Crystal & System & Method & Remark & ΔE_elec of reaction [eV] & Reaction free energy at 200 °C with each gas at 1 bar [eV] & Reaction free energy at 300 °C with each gas at 1 bar [eV] & Reaction free energy at 400 °C with each gas at 1 bar [eV] \\
\hline
reaction Rh(acac)(cod)(g) + 23/4 HCHO(g) → Rh(s) + 27/4 CH2CO(g) + CO(g) + 17/4 CH4(g) & acac: acetylacetonate, cod: 1,5-cyclooctadiene & r²SCAN+rVV10//rev-vdW-DF2 & this method missed its lab check, putting depositions too far uphill & 1.86 & -3.03 & -3.95 & -4.85 \\
reaction 2 MoO2Br2(g) + SiH(CH3)3(g) → Mo(s) + MoOBr2(g) + SiBr2(g) + 3 CO(g) + 5 H2(g) & - & r²SCAN+rVV10//rev-vdW-DF2 & this method missed its lab check, putting depositions too far uphill & 10.25 & 4.71 & 3.76 & 2.81 \\
the reaction Ru(dmbd)(CO)3(g) + 4 chd(g) → Ru(s) + 2/3 dmbd(g) + 14/3 C6H6(g) + 1/3 CH3CCH(g) + 3 H2O(g) & chd: 1,3-cyclohexadiene, dmbd: 2,3-dimethylbutadiene & r²SCAN+rVV10//rev-vdW-DF2 & this method missed its lab check, putting depositions too far uphill & -2.20 & -4.50 & -4.95 & -5.39 \\
reaction Ir(acac)(CO)2(g) + 15/4 O2(g) → Ir(s) + 3 CO2(g) + 4 CO(g) + 2 H2(g) + 3/2 H2O(g) & acac: acetylacetonate & r²SCAN+rVV10//rev-vdW-DF2 & this method missed its lab check, putting depositions too far uphill & -10.38 & -14.71 & -15.49 & -16.27 \\
NiSi2(s) formation via Ni(PF3)4(g) + 2 SiH3N(CH3)2(g) → NiSi2(s) + 4 PF3(g) + 2 CH3NCH2(g) + 4 H2(g) & - & r²SCAN+rVV10//rev-vdW-DF2 & this method missed its lab check, putting depositions too far uphill & 4.48 & -0.76 & -1.70 & -2.63 \\
net ALD reaction MoCl5(g) + 13/4 SiH2I2(g) → MoSi2(s) + 13/2 HI(g) + 5/4 SiCl4(g) & - & rev-vdW-DF2 & this method missed its lab check, putting depositions too far uphill & -0.75 & -2.72 & -3.08 & -3.43 \\
the reaction 2 Ru(EtCp)2(g) + 3 SiH2Cl2(g) → Ru2Si3(s) + 4 cyclo[C(CHCH3)CHCHCHCH](g) + 2 H2(g) + 6 HCl(g) & - & optB88-vdW//rev-vdW-DF2 & this method missed its lab check, putting depositions too far uphill & 6.46 & 0.87 & -0.15 & -1.17 \\